DFT results

Formula  Space group  Case  Theory  Remark  Result
β-Si3N4(0001) with 6.0 F and 6.0 NH per nm²  -  Hf atom (in C4H12HfO4; bonded to 4 O, and to F of the surface) of reacted Hf(OMe)4 (turned into C4H12FHfO4 (with F from the slab, on Si)), coverage 0.67 per nm²  HSE06 ΔSCF on r²SCAN+rVV10 geometries  not checked against measurements; other products may be lower; less sure for a transition metal in a compound  core-level Hf 4f7/2 binding-energy shift (relative to Hf bonded to 4 O in gaseous Hf(OMe)4) -0.10 eV
Ir + Hg system (two neutral atoms in free space)  -  lowest electronic state found, relative to the separate atoms  scalar-relativistic CCSD(T)  not checked against measurements  interaction energy (0.45 Å apart) 8070.5 eV; interaction energy (1 Å apart) 351.4 eV; interaction energy (1.1 Å apart) 223.5 eV
F_O substitutional defect in the TaC(001)/m-HfO2(001)/TaC(001) heterostructure  -  8.9 Å from the electrode's outer plane at interface 1, in the monoclinic HfO2, at a site bonded to 3 Hf, 7.5×10¹³ per cm²  LAK  one site in one model; not checked against measurements  formation energy at the electrode's Fermi level (against F2 molecules and O2 molecules) 1.18 eV
an extra K atom in amorphous CaMgSi2O6  -  charge +1, mean over cells  r2SCAN  a learned potential made the glass  Bader charge of K (at the transition state of migration) 0.85 e; net spin moment (at the transition state of migration) 0 μB; distance from K to its nearest atom (at the transition state of migration) 2.46 Å; strain energy of the glass (at the transition state of migration) 2.96 eV
Al(SiH3)2⁻ + SiH3 channel of dissociative attachment to Al(SiH3)3 in the gas phase  -  -  ωB97M-V//ωB97X-D3(BJ)  not checked against measurements  thermochemical threshold energy at 0 K 0.98 eV
gaseous Ga2I6 in the saturated vapor over solid Ga2I6  -  molecular crystal, space group P21/c, 2 formula units per primitive cell  r²SCAN+rVV10//rev-vdW-DF2  the same calculation in rev-vdW-DF2 missed its lab check on differences between like compounds; melting and decomposition are ignored  mole fraction (at the temperature where the vapor pressure is 1 Torr) 0.23
perovskite BaTiO3  -  stress-free, space group R3m, pseudocubic axes a ≤ b ≤ c  LDA  the same calculation in r2SCAN+rVV10 missed its lab check; the cell is polar, so this may be a frozen ferroelectric's response  soft-mode frequency along a 157 cm-1; soft-mode frequency along b 157 cm-1; soft-mode frequency along c 157 cm-1; soft-mode share of the ionic permittivity along a 0.18; soft-mode share of the ionic permittivity along b 0.18; soft-mode share of the ionic permittivity along c 0.78
methylated amorphous SiO2 (a model of SiOCH), with 2.8 Si-CH3 and 1.4 OH per nm²  -  reaction O-[C3H9Si]* + Hf(NMe2)4 → O-Hf(NMe2)3* + [C3H9Si]NMe2 (Hf(NMe2)4 = tetrakis(dimethylamido)hafnium) at a full inhibitor layer of (dimethylamino)trimethylsilane (bound by SiMe3(NMe2) + H* → SiC3H9* + C2H7N; 0.7 per nm²), 1.45 nm² cell  rev-vdW-DF2//r²SCAN+rVV10  not checked against measurements; one patch of a glass that a learned potential made; the slab may have a lower form  reaction energy (from the separated reactants to the adsorbed products) -0.60 eV; reaction energy (from the separated reactants to the separated products) -0.56 eV
zircon-type ZrSiO4  -  defect pair of substitutional P on the Si site and a vacant Zr site, charge -3, C2v symmetry, local vibrational mode: the 2nd highest of 2  r2SCAN  its lab check passed, but had no case like this; may lie within the host's longitudinal optical band  harmonic wavenumber 1143 cm-1
the gas-phase dissociative ionization e⁻ + AlCpCl → AlCp + Cl⁺ + 2 e⁻  -  -  r²SCAN-D4//ωB97X-D3(BJ)  not checked against measurements  thermochemical threshold energy at 0 K 16.10 eV
hexagonal La2O3  P-3m1  vacant O site, on the O site with 6 La neighbours at a mean 2.73 Å, net spin 1 μB at charge +1 and 0 μB at charge 0  DD-r²SCAN  such values missed their lab check  relaxation energy (charge +1, from the geometry of charge 0) 0.66 eV; Huang Rhys factor (charge +1, from the geometry of charge 0) 18; effective phonon energy (charge +1, along the +1/0 configuration coordinate) 26 meV; relaxation energy (charge 0, from the geometry of charge +1) 0.66 eV; Huang Rhys factor (charge 0, from the geometry of charge +1) 18; effective phonon energy (charge 0, along the +1/0 configuration coordinate) 26 meV
Fe + Fe system (two neutral atoms in free space)  -  lowest electronic state found, spin-unrestricted  scalar-relativistic MP2  unlike r2SCAN's  net number of unpaired spins (0.35 Å apart) 0.00; net number of unpaired spins (0.9 Å apart) 4; net number of unpaired spins (1.2 Å apart) 2; net number of unpaired spins (1.5 Å apart) 2
amorphous HfO2 surface bearing 6.7 OH groups per nm²  -  reaction C6H6N* + H* → aniline at a full inhibitor layer of aniline (bound by aniline + OH* → C6H6N* + H2O; 4.2 per nm²), 1.19 nm² cell  rev-vdW-DF2//r²SCAN+rVV10  r2SCAN+rVV10 missed its lab check on layers' densities and losses; one patch of a glass that a learned potential made  reaction energy (to the adsorbed products) -0.44 eV
gaseous WCl2(OH)  -  name: dichloro(hydroxo)tungsten  ωB97M-V//ωB97X-D3(BJ)  a ground state's spin is unsure  W 5d share of the extra electron's orbital in the relaxed anion 57 %; W 6s share of the extra electron's orbital in the relaxed anion 36 %; share of the extra electron's orbital in the relaxed anion that lies outside the free atoms' occupied shells 5 %; root-mean-square radius of the extra electron's orbital in the relaxed anion 1.9 Å
N occupying the oxygen site in a-InGaZnO4 cooled from the melt at 3 K/ps  -  at an O site originally bonded to In at 2.06 Å, In at 2.09 Å, In at 2.10 Å, Fermi level at the conduction band minimum, against ½N2 and ½O2  HISS  a learned potential made the glass; not checked against measurements, and a related check on crystals missed; one site in one model  formation energy (charge +1) 6.52 eV; formation energy (charge -1) 4.15 eV
bare Ge(001)-2×1 surface  -  reaction SiH4(g) → SiH3* + H* (dissociative adsorption; SiH3 goes to the Sn atom and H to the Ge atom) at neighbouring atoms of two dimers in one row (bare Ge and bare Sn), 2.56 nm² cell  r²SCAN+rVV10  -  zero-point correction to the activation barrier (from the adsorbed state) -0.06 eV; zero-point correction to the transition-state energy (relative to the separated reactants) -0.02 eV; zero-point correction to the adsorption energy before reaction 0.03 eV; zero-point correction to the reaction energy (from the separated reactants to the product) 0.03 eV
H-transfer step from adsorbed NH2 to the Mo(111) surface, NH2* → NH* + H*  -  -  rev-vdW-DF2  this method missed its lab check  activation barrier from the adsorbed reactant 1.00 eV
a-InGaZnO (In:Ga:Zn = 3:1:1)  -  O atom (bonded to 3 In and 1 Ga at 1.89 to 2.44 Å), defect-free, quenched sample 1  LAK on r²SCAN geometries  such values missed their lab check; a learned potential made the glass  quadrupole coupling C_Q of ¹⁷O 1.98 MHz
model 2 of the SiO2/Si(001) interface  -  Si atom (bonded to 1 H at 1.49 Å and 3 Si at 2.27 to 2.33 Å; 1.2 Å into the Si from the interface) in a stack  PBEsol ΔSCF on HSE06 geometries  atoms' shifts narrowly missed their lab check; one small model of the interface; the frozen core made Si's shifts 12% too large in test molecules  core-level Si 2p binding-energy shift (relative to the mean line inside the Si) -0.05 eV; initial-state part of the Si 2p shift (relative to the mean line inside the Si) -0.42 eV; final-state (screening) part of the Si 2p shift (relative to the mean line inside the Si) 0.37 eV
missing oxygen atom in amorphous Ga-Zn oxide with an Ga-to-Zn atomic ratio of 1:1  -  mean over samples  HSE06 (relaxed in HSE06) + transition-state theory with r²SCAN prefactors  a learned potential made the glass; not checked against measurements  log10 of the defect's diffusivity in cm²/s (charge +2, at 100 °C) -25.0; log10 of the defect's diffusivity in cm²/s (charge +2, at 200 °C) -19.9; log10 of the defect's diffusivity in cm²/s (charge +2, at 300 °C) -16.6; log10 of the defect's diffusivity in cm²/s (charge +2, at 400 °C) -14.3
Re substituting for Mo in free-standing monolayer 2H-MoSe2  -  -  r²SCAN+rVV10  a lower bound, as the guest's own compounds aren't counted; not checked against measurements  formation energy when neutral (Mo-rich, with Re from hcp Re) 1.87 eV; formation energy when neutral (Se-rich, with Re from hcp Re) -0.17 eV
bare Ru(0001)  -  ordered monolayer of the phosphonic acid C8H19O3P (R-PO(OH)2 → RPO3* + H2, R = octyl), 3.17 molecules per nm², 1 per cell  rev-vdW-DF2  this kind of calculation missed its lab check  monolayer thickness (from the uncoated surface's top atom to the molecules', not counting H) 9.5 Å
hexagonal MoP  P-6m2  substitutional Al on the Mo site  r2SCAN  -  Bader charge of Al 2.13 e; magnetic moment of Al 0.0 μB; relaxation volume 2.8 Å³; shortest Al-P distance 2.51 Å; shortest Al-Mo distance 3.17 Å
cubic Y2O3  Ia-3  Sn on Y's site, on the 8a site with 6 O neighbours at a mean 2.28 Å, with the pure elements as reservoirs  rev-vdW-DF2 with HSE06 band edges  not checked against measurements  formation energy with Fermi level in mid gap 5.34 eV; most stable charge with Fermi level in mid gap 1 e
the gas-phase ion-pair formation e⁻ + MoH → Mo⁺ + H⁻ + e⁻  -  -  ωB97M-V//ωB97X-D3(BJ)  not checked against measurements  thermochemical threshold energy at 0 K 8.52 eV
a-InGaZnO (In:Ga:Zn = 3:1:2)  -  O atom (bonded to 2 Ga and 1 Zn at 1.88 to 2.07 Å), defect-free, quenched sample 4  HSE06 on r²SCAN geometries  such values missed their lab check; a learned potential made the glass  quadrupole coupling C_Q of ¹⁷O 4.22 MHz
interstitial O in amorphous In-Ga oxide (In:Ga = 2:1)  -  at a site where it rests at charge 0 as a peroxide ion, with O bonded to Ga at 1.86 Å, In at 2.17 Å, and O bonded to In at 2.22 Å, In at 2.52 Å  HISS  a learned potential made the glass; not checked against measurements, and a related check on crystals missed; one site in one model; includes a lasting rearrangement of the glass  transition level below conduction band (0/-2) 1.51 eV; transition level above valence band (0/-2) 1.79 eV
one added water molecule (whole or as two hydroxyls) in amorphous In-Ga oxide (In:Ga = 1:2)  -  at a site beside a void where it rests at charge 0 as two hydroxyls, with O bonded to In at 2.12 Å, In at 2.17 Å, and O bonded to Ga at 1.93 Å, In at 2.19 Å  HSE06 (relaxed in HSE06)  a learned potential made the glass; not checked against measurements, and a related check on crystals missed; one site in one model  energy as two hydroxyls less that as the whole molecule -0.20 eV
gaseous Ir(hfac)(C2H4)2  -  hfac: hexafluoroacetylacetonato  ωB97M-V//PBE0-D3(BJ)  -  ground-state spin multiplicity 1
AlN:Mg,Zr (16.7 and 16.7 cat%, respectively), layered hexagonal structure with the layers fixed flat  -  stress-free, one quasi-random Al32Mg8Zr8N48 cell  HSE06 on r²SCAN+rVV10 geometries  not checked against measurements  energy relative to the wurtzite phase 97.6 meV per formula unit
metal-ferroelectric-metal stack of (001)-oriented P4mm BaTiO3 and Pt(001) electrodes at zero bias  -  21 cation planes thick, ending in BaO, fcc Pt strained to fit the film, abrupt single-domain model  PBEsol on r²SCAN+rVV10 geometries  not checked against measurements  out-of-plane electric field in the film (negative if it opposes the polarization) 1.0 MV/cm
heterostructure of SiO2 on 4H-SiC with (11-20) substrate orientation  -  C atom (bonded to 4 Si at 1.85 to 1.92 Å; 3.1 Å from the defect's centre; 5.3 Å into the 4H-SiC from the interface) at a C vacancy (charge +2; 3.8 Å into the 4H-SiC from the interface) in a stack  HSE06 ΔSCF  atoms' shifts narrowly missed their lab check; one small model of the interface  core-level C 1s binding-energy shift (relative to the same atom without the defect) 1.03 eV